Computed values

1. tetragonal strontium calcium mercury germanide SrCa3Hg2Ge2 in P-4m2: MS-B86bl mixing energy relative to Sr2HgGe and Ca2HgGe in the Fm-3m structure 9.292 meV/atom